DFT results

Formula & System & Functional & Remark & Result \\
\hline
Zr(NMe2)4 adsorbed on hydroxylated wurtzite ZnO(10-10), with 3.0 terminal OH, 3.0 bridging OH and 3.0 H2O per nm² & coverage 0.75 per nm², intact & RPBE-D3//r²SCAN+rVV10 & not checked against measurements; the gap nearly closes, so it's sensitive to the cell and method; at best metastable, as a reacted form is lower in r2SCAN+rVV10; a bond of the surface opens & adsorption energy (negative if bound) -1.39 eV \\
AlCl3 adsorbed on α-quartz SiO2(0001) with 9.7 geminal silanols per nm² & coverage 0.70 per nm², intact & rev-vdW-DF2//r²SCAN+rVV10 & the same calculation in r2SCAN+rVV10 missed its lab check; counts from the monomer, though the vapour can be largely dimers & adsorption energy (negative if bound) -1.45 eV \\
CH$_{4}$ on I/Ir(111) at an I precoverage of 5.8 atoms/nm² & 1.03 nm² cell & optB88-vdW//rev-vdW-DF2 & the same calculation in rev-vdW-DF2 missed its lab check on clean surfaces & adsorption energy (negative if bound) -0.29 eV; change in adsorption energy from the clean surface (positive if weaker) -0.12 eV \\
MoO$_{2}$Cl$_{2}$ on an otherwise clean Pd(111) surface & coverage 0.95 per nm², intact & r²SCAN+rVV10 & this method missed its lab check; at best metastable, as a reacted form is lower in r2SCAN+rVV10 & adsorption energy (negative if bound) -1.74 eV \\
ZnMe2 adsorbed on β-Si3N4(0001) with 6.0 NH2 and 6.0 NH per nm² & coverage 0.67 per nm², intact & HSE06-D3//r²SCAN+rVV10 & not checked against measurements & adsorption energy (negative if bound) -0.64 eV \\
HBr on Si(100)-(2×1) where every dimer carries one OH on one atom and one H on the other, the OH always on the same side of the row & coverage 0.85 per nm², intact & RPBE-D3//r²SCAN+rVV10 & not checked against measurements; at best metastable, as a reacted form is lower in r2SCAN+rVV10 & adsorption energy (negative if bound) -0.42 eV \\
SiH3(NMe2) adsorbed on bare α-MoO3(010) & coverage 0.77 per nm², intact & r²SCAN+rVV10 & not checked against measurements; the gap nearly closes, so it's sensitive to the cell and method; at best metastable, as a reacted form is lower in r2SCAN+rVV10 & adsorption energy (negative if bound) -0.52 eV \\
Ru(chd)(CO)3 adsorbed on Ru(10-11) & chd: 1,3-cyclohexadiene & r²SCAN+rVV10//rev-vdW-DF2 & the same calculation in rev-vdW-DF2 missed its lab check; some starts fell apart, so it may be short-lived & adsorption energy (negative if bound) -5.22 eV; formation energy (against Ru(s), CH4(g), H2O(g) and H2(g)) 8.37 eV \\
WF$_{6}$ adsorbate on non-crystalline Al$_{2}$O$_{3}$ with an areal density of 7.2 OH groups per nm² & coverage 0.90 per nm², intact & RPA@PBEsol//r²SCAN+rVV10 & not checked against measurements; one small patch, and a learned potential made the glass; the surface is metastable, as it has a lower form; a bond of the surface opens & adsorption energy (negative if bound) -1.09 eV \\
SiH2F2 adsorbed on Si-terminated MnP-type RhSi(011) (axes b < a < c) & - & optB88-vdW//rev-vdW-DF2 & the same calculation in rev-vdW-DF2 missed its lab check; some starts fell apart, so it may be short-lived & adsorption energy (negative if bound) -0.50 eV; formation energy (against HF(g), SiH4(g) and H2(g)) -3.09 eV \\
AsH3 adsorbed on TiN(111), with a full layer of NH in the places of the next N & coverage 1.08 per nm², intact & vdW-DF2 & not checked against measurements; an idealized termination & adsorption energy (negative if bound) -0.22 eV \\
Hacac* on Mo(111) & Hacac: acetylacetone (enol) & r²SCAN+rVV10//rev-vdW-DF2 & the same calculation in rev-vdW-DF2 missed its lab check & adsorption energy (negative if bound) -2.89 eV; formation energy (against CH4(g), H2O(g) and H2(g)) 3.13 eV \\
SiMe3(NMe2) adsorbed on hydroxylated bixbyite Y2O3(111), with 3.1 bridging OH per nm² & coverage 0.52 per nm², intact & HSE06-D3//r²SCAN+rVV10 & not checked against measurements & adsorption energy (negative if bound) -1.10 eV \\
cyclo[CH(CH3)CH2CH2CH2CH2] adsorbed on Si-terminated PtSi(011) (axes b < a < c) & - & rev-vdW-DF2 & this method missed its lab check & adsorption energy (negative if bound) -0.52 eV; formation energy (against CH4(g) and H2(g)) 3.48 eV \\
SiH$_{3}$N(C(CH$_{3}$)(NCH(CH$_{3}$)$_{2}$))(CH(CH$_{3}$)$_{2}$)(ads) on Si-term. CoSi$_{2}$(111) & - & r²SCAN+rVV10//rev-vdW-DF2 & the same calculation in rev-vdW-DF2 missed its lab check & adsorption energy (negative if bound) -1.12 eV; formation energy (against CH4(g), NH3(g), SiH4(g) and H2(g)) 6.28 eV \\
SiCl$_{4}$ on clean tetragonal SrTiO$_{3}$(001) with an outermost TiO$_{2}$ layer & coverage 0.83 per nm², intact & RPBE-D3//r²SCAN+rVV10 & not checked against measurements; the real surface's reconstruction is left out; at best metastable, as a reacted form is lower in r2SCAN+rVV10 & adsorption energy (negative if bound) -1.75 eV \\
GaEt3 adsorbed on amorphous InGaZnO4 with 6.9 OH per nm² & coverage 0.86 per nm², intact & ωB97M-V//r²SCAN+rVV10 & not checked against measurements; one small patch, and a learned potential made the glass; the surface is metastable, as it has a lower form & adsorption energy (negative if bound) -1.54 eV \\
BF$_{3}$* on W(110) & - & optB88-vdW//rev-vdW-DF2 & the same calculation in rev-vdW-DF2 missed its lab check & adsorption energy (negative if bound) -0.63 eV; formation energy (against HF(g), BH3(g) and H2(g)) -4.86 eV \\
Al(C2H5)3 adsorbed on Al/Ni-terminated NiAl(110) precovered with 12.8 Al per nm² & 0.94 nm² cell & rev-vdW-DF2 & this method missed its lab check on clean surfaces; an adsorbed state may be short-lived & adsorption energy (negative if bound) -1.32 eV; change in adsorption energy from the clean surface (positive if weaker) -0.12 eV \\
Rh(MeCp)(chd) adsorbed on Rh(111) & chd: 1,3-cyclohexadiene & rev-vdW-DF2 & this method missed its lab check & adsorption energy (negative if bound) -1.35 eV; formation energy (against Rh(s), CH4(g) and H2(g)) 11.73 eV \\
(CH$_{3}$)$_{3}$CNH$_{2}$–MoSi$_{2}$(110) adsorption system (tetragonal substrate, molybdenum/silicon surface termination) & - & optB88-vdW//rev-vdW-DF2 & the same calculation in rev-vdW-DF2 missed its lab check & adsorption energy (negative if bound) -1.42 eV; formation energy (against CH4(g), NH3(g) and H2(g)) 1.18 eV \\
Ti(OiPr)4 adsorbed on bare AlN(10-10) & coverage 0.59 per nm², intact & RPBE-D3//r²SCAN+rVV10 & not checked against measurements & adsorption energy (negative if bound) -5.01 eV \\
bis(hexafluoroacetylacetonato)palladium adsorbed on bare Cu(111) & coverage 0.67 per nm², intact & rev-vdW-DF2 & the same calculation in r2SCAN+rVV10 missed its lab check & adsorption energy (negative if bound) -1.27 eV \\
H2 adsorbed on Al-terminated RuAl(100) & - & rev-vdW-DF2 & this method missed its lab check & adsorption energy (negative if bound) -0.05 eV \\
CO/NbSi$_{2}$(10-12) (Si-terminated) & - & rev-vdW-DF2 & this method missed its lab check & adsorption energy (negative if bound) -1.41 eV; formation energy (against CH4(g), H2O(g) and H2(g)) 1.34 eV \\
Si(OEt)4 adsorbed on Ge(100)-(2×1), with one Cl on each dimer atom & coverage 0.78 per nm², intact & rev-vdW-DF2//r²SCAN+rVV10 & not checked against measurements & adsorption energy (negative if bound) -0.52 eV \\
BCl$_{3}$ on clean monoclinic HfO$_{2}$(001) & coverage 0.95 per nm², intact & rev-vdW-DF2//r²SCAN+rVV10 & not checked against measurements; the surface is metastable, as it has a lower form; at best metastable, as a reacted form is lower in r2SCAN+rVV10; a bond of the surface opens & adsorption energy (negative if bound) -2.56 eV \\
Si-terminated TiSi(210) (lattice constants b < c < a) with adsorbed SiBr$_{3}$Cl & - & rev-vdW-DF2 & this method missed its lab check & adsorption energy (negative if bound) -0.76 eV; formation energy (against HCl(g), SiH4(g), HBr(g) and H2(g)) -3.79 eV \\
SiH$_{4}$ on the As-dimer-terminated GaAs(100)-(2×2) surface with one H on each dimer & coverage 0.78 per nm², intact & RPBE-D3//r²SCAN+rVV10 & not checked against measurements & adsorption energy (negative if bound) -0.26 eV \\
PhSH adsorbed on hydroxylated monoclinic ZrO2(-111), with 4.5 bridging OH per nm² & coverage 0.75 per nm², intact & RPBE-D3//r²SCAN+rVV10 & not checked against measurements; at best metastable, as a reacted form is lower in r2SCAN+rVV10 & adsorption energy (negative if bound) -0.99 eV \\
CF2 adsorbed on GaN(0001), with OH on three in four of the top Ga atoms and H2O on the rest & coverage 0.95 per nm², intact & RPBE-D3//r²SCAN+rVV10 & not checked against measurements; the slab has an unscreened polarization field; the surface is metastable, as it has a lower form; at best metastable, as a reacted form is lower in r2SCAN+rVV10 & adsorption energy (negative if bound) -0.26 eV \\
H$_{2}$S/hydroxylated bixbyite In$_{2}$O$_{3}$(111), bridging OH density 3.4 nm⁻² & coverage 0.56 per nm², intact & RPA+rSE@PBEsol//r²SCAN+rVV10 & not checked against measurements; at best metastable, as a reacted form is lower in r2SCAN+rVV10 & adsorption energy (negative if bound) -0.54 eV \\